First-principles data

LDA predicts that the (001) face of Na3Ca2BiO6 (space group Fddd, #70) (10.0 Å thick) (remark: doubtful: it includes the strain energy of another functional's geometry) has a surface energy per unit area of 1.16 J m⁻². vdW-DF-cx gives a hafnium-for-zirconium substitution (HfZr) (next to 3 C and 3 N) in Zr2TiCN2 (space group P3m1, #156) (1 of 8 replaced) (remark: doubtful: it includes the strain energy of another functional's geometry) a substitution energy of -0.06 eV. r2SCAN+D3(BJ) gives a sheet of Ti2SiAsTe2 (space group P-4m2) (1 layer) a ΔE_f of -0.67 eV per atom. PBEsol gives the (100) face of Li2SrSnSe4 (space group I-42m, #121) (3.5 Å thick) a CBM depth below vacuum of 3.98 eV. LDA gives a neutral Sn-on-Se antisite (site 2 of 2) in a sheet of Sn3S2Se4 (27-atom cell) (remark: doubtful) an E_vac − E_VBM of 5.44 eV. r2SCAN+D3(BJ) gives TiP2O6F2 (space group P-3, #147) (remark: doubtful) a length of lattice vector c of 6.339 angstrom. HSE06 predicts that a neutral C vacancy (site 3 of 3) in Hf5TiC6 (space group P-3m1) (36-atom cell, from the pure elements) (remark: doubtful: it includes the strain energy of another functional's geometry) has an E_form of 0.89 eV. optB86b-vdW predicts that a neutral Te-on-Ga antisite in In2GaTe3 (space group P-3m1) (24-atom cell, from the pure elements) (remark: doubtful: it includes the strain energy of another functional's geometry) has an E_form of 0.76 eV. HISS gives the (100) surface of SrRuPF (space group P4/nmm) (8.0 Å film) an E_vac − E_F of 3.43 eV. optPBE-vdW gives an antimony-for-tin substitution (SbSn) (site 1 of 2) in Pd12AgSn3 (space group P4/mmm, #123) (1 of 6 replaced) a density of states within about 0.4 eV of the Fermi energy of 0.679 states/eV per atom. r2SCAN+D3(BJ) predicts that the (001) face of SrZrO3 (space group C2/c, #15) (11.1 Å thick) has an E_vac − E_VBM of 5.41 eV. PET-OMat-S (machine-learned potential) predicts that AlNbC2 (space group R-3m, #166) has a volume per atom of 10.7 Å^3/atom. PBEsol gives an atomically thin sheet of InGeTe3 a CBM depth below vacuum of 4.27 eV. PBEsol gives the (101) face of V8Pt (space group I4/mmm, #139) (11.4 Å thick) a density of states within about 0.2 eV of the Fermi energy of 1.112 states/eV per atom. r2SCAN predicts that the (100) face of Zr2PdSi2 (space group Immm, #71) (3.8 Å thick) has a density of states within about 0.2 eV of the Fermi energy of 0.914 states/eV per atom. r2SCAN+rVV10 gives Ta3W3B4 (space group C2, #5) a density of states within about 0.4 eV of the Fermi energy of 0.302 states/eV per atom. HSE06 gives In4Ga2PAs5 (space group Pmm2, #25) a theoretical max. energy gap near E_F of 0.669 eV and a theoretical energy of the lowest unoccupied state relative to the highest occupied state of 0.669 eV. r2SCAN gives TiV5Sn2O2 (space group Amm2, #38) a mean V–neighbor distance (2 nearest neighbors) of 2.023 angstrom. LDA predicts that the (11-20) face of Si3CGe2 (space group P3m1, #156) (5.5 Å thick) (remark: doubtful: it includes the strain energy of another functional's geometry) has a surface energy per unit area of 0.91 J m⁻². PET-OMat-S (machine-learned potential) predicts that MgAgInSeS2 (space group Cm) has a Hill shear modulus of 15.07 GPa, a Young's modulus E in the Hill approximation of 40.96 GPa, a max. Γ phonon freq. (computed cell) of 340.1 cm-1, a mixing enthalpy with respect to Cm MgAgInSe3 and Cm MgAgInS3 of 11.85 meV atom⁻¹, a Hill-averaged Poisson ratio of 0.359 and an isotropic aggregate V_P of 4.042 km s⁻¹. r2SCAN gives the (10-11) face of hexagonal diamond Si (10.3 Å slab, dangling bonds saturated with H) an E_surf with the bulk solid and H2 molecules as reference states of 0.320 J m⁻². HSE06 predicts that Mo substituting for Hf (3-fold site) in Hf4SeS (space group P-6m2) (1 in 16) has a substitution energy of 2.50 eV. PET-OMAD-S (machine-learned potential) gives Ag6CdHg2Sn3S6Se6 (space group P1) a bulk elastic modulus of 51 GPa. PBEsol gives a neutral platinum vacancy (Vac_Pt) (site 1 of 5) in VMoPt14 (space group P4/mmm, #123) (pure-element reservoirs, 32-atom supercell) an E_form of 1.04 eV. SOGGA gives the (101) face of Sc2TiZn3 (space group P4/mmm, #123) (12.3 Å thick) an E_vac − E_F of 3.62 eV. r2SCAN gives the (010) surface of InGa3AlSb5 (space group Cm) (6.6 Å film) a surface energy per unit area of 0.57 J m⁻². PBEsol gives Sb substituting for Te in Rb2TeCl2Br4 (space group I4/m) (1 in 4) a substitution energy of -0.43 eV. PBEsol gives a neutral native lithium interstitial (Li_i) in LiYS2 (space group I41/amd, #141) (pure-element reservoirs, 32-atom supercell) an E_form of 0.09 eV. HSE12s gives a (10-10)-oriented film of Fe2Ge (~11 Å thick, outermost Fe replaced by Pt) a net spin moment of 1.63 μB/atom. AM05 predicts that a barium-for-rubidium substitution (BaRb) (next to 3 Bi and 6 K) in Rb2K4SbBi (space group P-6m2, #187) (1 of 6 replaced) (remark: doubtful) has a net μ_spin per cell of 0.000 μB and a max. atomic spin moment m_s of 0.000 μB. r2SCAN gives Mo4Pd5Pt3 (space group C2, #5) a volume per atom of 15.0 Å^3/atom. r2SCAN gives SrAuAs (space group I41md, #109) a density of states within about 0.2 eV of the Fermi energy of 0.204 states/eV per atom.